| compound | space group | case | theory | remark | result |
|---|---|---|---|---|---|
| Zr3O | R-3c | Zr-site Nb (Nb_Zr), 1/24 substitution | mBEEF | - | density of states within about 0.4 eV of the Fermi level 0.572 states/eV per atom |
| TiNi3Si8 | R-3m | Ni-site Pd (Pd_Ni) (site 2 of 2), 1/12 substitution | optB88-vdW | - | density of states within about 0.4 eV of the Fermi level 0.405 states/eV per atom |
| CaMnRuSi2 | I-4m2 | - | r²SCAN+rVV10 | - | density of states within about 0.4 eV of the Fermi level 0.452 states/eV per atom; spin polarisation near the Fermi level -13.19 %; largest spin moment on one atom 3.153 μB |
| ScIrBi | F-43m | neutral Ir vacancy (V_Ir), 24 atoms per supercell | DFT (PBEsol) | - | density of states within about 0.4 eV of the Fermi level 0.775 states/eV per atom |
| MgNi4Sb | F-43m | Mg-site In (In_Mg), 1/4 substitution | revTPSS | - | density of states within about 0.4 eV of the Fermi level 0.949 states/eV per atom |
| LaFeSi3 | I4mm | neutral La vacancy (V_La), 25 atoms per supercell | HSE06 hybrid DFT | doubtful: the average over energy may be far from the value at the Fermi level itself, and can even change the other way | density of states within about 0.4 eV of the Fermi level 0.375 states/eV per atom |
| Ti4AgCu3Al4 | Amm2 | neutral Al vacancy (V_Al) (next to 1 Ag, 2 Al, 3 Cu and 6 Ti), 36 atoms per supercell | HSE06 hybrid DFT | - | density of states within about 0.4 eV of the Fermi level 0.396 states/eV per atom; spin polarisation near the Fermi level 0.71 %; largest spin moment on one atom 1.346 μB |
| IrCo5Al6 | C2/m | Co-site Cu (Cu_Co) (site 1 of 3), 1/15 substitution | HSE06 hybrid DFT | - | density of states within about 0.4 eV of the Fermi level 0.254 states/eV per atom |